DFT results

Task: estimate the PBEsol+DMFT result for Fe₇Ga in I4/mmm, no. 139 (+3% biaxial strain in the (110) plane).
Answer: highest long-lived on-site d-electron moment in the paramagnetic (PM) phase 2.318 μ_B and maximum instantaneous local moment of a d shell 2.610 μ_B

Q: What does HSE give for Li₃Lu₂ScPt₃Sn₃ in Imm2, no. 44 (remark: doubtful)?
A: The directionally averaged hole effective mass (harmonic mean) is 0.236 m0.

Task: estimate the r²SCAN result for Sc₃CoAl₃Ge₂ in P-62m, no. 189.
Answer: heat of formation -0.78 eV/atom

Task: estimate the r²SCAN result for Ba₂IrAuN in P4/mmm, no. 123.
Answer: crystal density 8.964 g/cc, mean NN distance 2.598 Å, lattice parameter along the a axis 5.770 Å, lattice constant c 3.771 Å and ⟨d⟩ from the Ir site to its 2 NNs 1.885 Å

Q: What does LDA give for Mg₂BeHgZn₂TeS₅ in P1, no. 1 (remark: doubtful: it includes the strain energy of another functional's geometry)?
A: The Mg₂BeHgZn₂Te₆–Mg₂BeHgZn₂S₆ mixing energy (C2 endmembers as reference) is 10.14 meV per atom.

Measurements on unstrained WC (P-6m2) find a band gap of 0 eV (a metal, no gap).
Task: estimate the GGA-PBEsol result for hexagonal WC in P-6m2, no. 187 (+6.75% shear strain between [0001] and [11-20]).
Answer: calculated Eg 0.00 eV

Task: estimate the PBEsol+SOC result for TiNbAl in P63/mmc.
Answer: density of electronic states g(E) within roughly 0.2 eV on either side of the Fermi level 0.473 states/eV per atom

Task: estimate the vdW-DF-cx result for Ga₂AlInN₂As₂ in Pm, no. 6.
Answer: atomic volume 17.6 A^3/atom